r²SCAN+rVV10 run on clean Si(111) 2×2, adatom/rest-atom reconstructed, Hf atom (bonded to 4 Cl, and to Si of the surface) of intact adsorbed HfCl4, coverage 0.65 × 10¹⁴ cm⁻² (remark: the real surface's full reconstruction is left out; partly dissociated, with a bond stretched by over 18%; at best metastable, as a reacted form is lower) finished: shortest bond length Hf-Cl = 2.30 Å, longest bond length Hf-Cl = 2.72 Å, bond length Hf-Si (to the surface) = 2.73 Å, height above the adsorbate-free surface's top heavy atom = 1.6 Å